Simulation summary

compound  space group  case  theory  remark  result  expt.
In5Ga2As3Sb4  Cm, #8  neutral missing Ga atom (V_Ga) (next to 3 As and 1 Sb), 42-atom supercell, elemental reference states  MACE-MPA-0 (machine-learned potential)  -  formation energy 1.5 eV  -
Mg3Hg2Se5  I-4m2  -  PET-OMAD-S (machine-learned potential)  -  B_0 47 GPa  -
Ba2Zn  I4/mmm, #139  (110) surface plane, film thickness 5.7 Å  r2SCAN+SOC  -  DOS within ~0.2 eV of E_F 1.179 states/eV per atom  -
CoPd8  I4/mmm, #139  neutral missing Pd atom (V_Pd) (next to 1 Co and 11 Pd), periodic cell with 27 atoms  PBEsol+DMFT  -  largest local d moment surviving at long times in the paramagnet 1.927 μB; maximum equal-time d-shell moment 2.006 μB  -
Ba3NbSn2O9  P-3m1, #164  -  WC  doubtful: it includes the strain energy of another functional's geometry  E_mix (ref. BaSnO3 and BaNbO3, both Pm-3m) 8.764 meV atom⁻¹  -
K2Li2ZrTe4  C222  Nb substituting for Zr, 1 in 4  PBEsol+DMFT  -  largest local d moment surviving at long times in the paramagnet 0.971 μB; maximum equal-time d-shell moment 1.850 μB  -
Lu2Zr2O7  C2/m, #12  (110) surface plane, film thickness 10.9 Å  HISS  doubtful: it includes the strain energy of another functional's geometry  surface energy 1.3 J/m^2  -
Mo2PtC  P-3m1, #164  -  PBEsol  -  volume per atom 13 Å^3/atom  -
Sc4HfN4  R-3m  (10-11) surface, 8.2 Å film  HSE03  -  theoretical E_g 0.0 eV  -
Cu2VS4  P-42m, #111  sheet, 2-layer-thick film  rVV10  -  E_vac − E_F 6.1 eV  -
In2AlPAs2  P3m1, #156  Ge incorporated on the Al sublattice (Ge_Al) (next to 1 As and 3 P), 1 out of 8  B3LYP  -  theoretical E_gap (HOMO-LUMO) 0.000 eV  -
zinc oxide  R3m, #160  neutral missing Zn atom (V_Zn) (site 1 of 4), periodic cell with 32 atoms  r2SCAN+D3(BJ)-ATM  doubtful: the moment doesn't fit the electron count, so bands are partly filled on this k-mesh  theoretical largest eigenvalue gap in the neighborhood of the Fermi level 1.234 eV; theoretical E_gap (HOMO-LUMO) 0.000 eV  undoped ZnO (phase not stated): band gap 3.25 eV (nominal ZnOx contact layer)
CaPb4S5  I4/m, #87  neutral missing Pb atom (V_Pb), periodic cell with 30 atoms  PBEsol  -  theoretical largest eigenvalue gap in the neighborhood of the Fermi level 1.168 eV; theoretical E_gap (HOMO-LUMO) 0.000 eV  -
PbSnSSe  Pm, #6  -  rVV10  -  B_0 32 GPa  -
Na2PtS2  Immm, #71  (010) surface plane, film thickness 6.6 Å  HISS+SOC  -  ionization potential 5.7 eV  -
Sc5Te2  Cmcm, #63  neutral missing Te atom (V_Te) (site 1 of 2), periodic cell with 28 atoms  SG4  -  DOS within ~0.4 eV of E_F 1.089 states/eV per atom  -
CrNbCN  P4/mmm, #123  O incorporated on the N sublattice (O_N), 1 out of 8  PBEsol  -  DOS within ~0.4 eV of E_F 0.398 states/eV per atom; cell spin magnetic moment 0.000 μB; largest local magnetic moment (spin contribution) 2.195 μB  -
Ag2HgSnS2Se2  C2, #5  -  TASK  -  theoretical largest eigenvalue gap in the neighborhood of the Fermi level 0.595 eV; theoretical E_gap (HOMO-LUMO) 0.595 eV  -
NiV2F12  P-1, #2  sheet, 1L  HISS  -  EA 6.7 eV  -
TaIrZn2  F-43m, #216  (110) surface plane, film thickness 8.7 Å  WC  doubtful: it includes the strain energy of another functional's geometry  surface energy 2.2 J/m^2  -
Ta4CN3  P-6m2, #187  (11-20) surface plane, film thickness 7.4 Å  HSE06  -  theoretical E_g 0.0 eV  -
Sr3PbTe4  P4/mmm, #123  -  PBEsol  -  conduction-band effective mass 0.16 m₀  -
Ba3In2Ge4  C2/m, #12  Ga incorporated on the Ge sublattice (Ga_Ge) (next to 3 In), 1 out of 12  r2SCAN  -  unit-cell edge length a 13.27 Å; lattice parameter b 4.490 Å; unit-cell parameter c 9.478 Å; average of the 3 shortest interatomic distances from the doping site 2.755 Å; ΔV_atom/V_atom 0.089 %  -
PtPd3Te8  C2/m, #12  Br incorporated on the Te sublattice (Br_Te) (site 2 of 3), 1 out of 24  rev-vdW-DF2  -  DOS within ~0.4 eV of E_F 0.466 states/eV per atom  -
YZnNiGe2  I-4m2  (100) surface, 8.0 Å film  r2SCAN+rVV10  -  E_vac − E_F 4.2 eV  -
Tl2SeBr6  I4/m, #87  -  LDA  -  conduction-band effective mass 0.50 m₀  -
HfTa2AlC2  P63/mmc  B substituting for C, 1 in 16  r2SCAN  -  substitution energy E_sub 0.7 eV  -
CrPd6Sn  P4/mmm  -  PBEsol+DMFT  -  largest local d moment surviving at long times in the paramagnet 4.226 μB; maximum equal-time d-shell moment 4.333 μB  -
gamma-pentaniobium trisilicide  -  Bi incorporated on the Si sublattice (Bi_Si), doped with 16.7% bismuth  r2SCAN+SOC  doubtful: the average over energy may be far from the value at the Fermi level itself, and can even change the other way  DOS within ~0.4 eV of E_F 0.532 states/eV per atom  -
L12 Pt3Ag  Pm-3m, #221  Y incorporated on the Ag sublattice (Y_Ag), doped with 25% yttrium  SCAN  -  DOS within ~0.4 eV of E_F 0.759 states/eV per atom  -
IrIn  C2/m, #12  (010) surface plane, film thickness 8.9 Å  r2SCAN  -  E_vac − E_F 4.7 eV  -
TaSn2SSe5  Cm, #8  neutral Li interstitial defect (Li_i), 27-atom supercell, elemental reference states  N12  doubtful: it includes the strain energy of another functional's geometry  formation energy -1.6 eV  -